DFT results

| Compound | System | Theory | Remark | Result |
|---|---|---|---|---|
| transfer of a CH3CH(CH2)CH3 ligand from adsorbed Al(CH3CH(CH2)CH3)2(EtCp) to the Al-terminated RuAl(100) surface, leaving Al(CH3CH(CH2)CH3)(EtCp)* | - | harmonic transition-state theory on optB88-vdW//rev-vdW-DF2 | the same calculation in rev-vdW-DF2 missed its lab check on barriers; an adsorbate's ring lies on the surface, and has nearly left its metal | log10 of the forward rate constant in s⁻¹ (200 °C) 6.2; log10 of the forward rate constant in s⁻¹ (300 °C) 7.1; log10 of the forward rate constant in s⁻¹ (400 °C) 7.8 |
| amorphous In-Ga oxide (In:Ga = 2:1) | O atom (bonded to 3 In at 2.06 to 2.13 Å), defect-free, quenched sample 3 | DFT (r2SCAN) | such values missed their lab check; a learned potential made the glass | quadrupole coupling C_Q of ¹⁷O 4.82 MHz; field-gradient asymmetry η 0.53 |
| Zn vacancy with added H near the interface of amorphous Al2O3 on ZnO(11-20) | 2.3 Å into the ZnO from interface 1 | TASK | one site in one model; one charge is only metastable; the same calculation in HSE06 missed its lab check | transition level above valence band of ZnO (+2/+1) -0.43 eV; transition level above valence band of ZnO (+1/0) -0.22 eV |
| gaseous WCl5(OtBu) | name: (tert-butoxo)pentachlorotungsten | r2SCAN-D4//ωB97X-D3(BJ) | not checked against measurements | vertical ionization energy 9.73 eV; vertical electron affinity 3.05 eV; adiabatic electron affinity 3.32 eV; anion vertical detachment energy 3.42 eV |
| reaction Rh(acac)(cod)* → Rh(acac)* + cod* on Rh(100) | acac: acetylacetonate, cod: 1,5-cyclooctadiene | harmonic transition-state theory on rev-vdW-DF2 | this method missed its lab check on barriers; only an estimate, as no saddle converged | log10 of the forward rate constant in s⁻¹ (200 °C) -5.4; log10 of the forward rate constant in s⁻¹ (300 °C) -1.9; log10 of the forward rate constant in s⁻¹ (400 °C) 0.5; log10 of the backward rate constant in s⁻¹ (300 °C, per site at unit coverages) -3.1; log10 of the reaction probability per collision from the gas (300 °C) 0.0 |
| wurtzite aluminum nitride | substitutional iron impurity at the aluminum site, net spin 4 μB at charge +1 and 5 μB at charge 0 | DFT (r2SCAN) | such values missed their lab check | relaxation energy (charge +1, from the geometry of charge 0) 0.52 eV; Huang Rhys factor (charge +1, from the geometry of charge 0) 6.9; effective phonon energy (charge +1, along the +1/0 configuration coordinate) 61 meV; relaxation energy (charge 0, from the geometry of charge +1) 0.63 eV; Huang Rhys factor (charge 0, from the geometry of charge +1) 8.2; effective phonon energy (charge 0, along the +1/0 configuration coordinate) 67 meV |
| (110) surface of NiF2 | reaction Ni* + F* + Si(CH3)3(OCH3)(g) → Ni(OCH3)* + SiF(CH3)3(g) at a top Ni atom (originally bonded to 5 F), 1.20 nm² cell | ωB97M-V//r2SCAN+rVV10 | not checked against measurements | reaction energy of the ligand's uptake -0.55 eV |
| amorphous SiO2 with 2.1 OSiMe3 and 2.1 OH per nm² | C atom (in C5H9N2, which has no bond to the surface; bonded to 3 H and N; C-N 1.46 Å) of reacted 1,3-dimethylimidazol-2-ylidene (turned into C5H9N2 (with H from the slab, with no bond to the surface)), coverage 0.69 per nm² | r2SCAN on r2SCAN+rVV10 geometries | one small patch, and a learned potential made the glass; the surface is metastable, as it has a lower form; other products may be lower | Bader charge of C (ground state) 0.26 e; Bader charge of C (with the core hole, counting its charge) -0.75 e; adsorbate's gain of Bader electrons with the core hole (which overstates the charge transfer) 0.09 |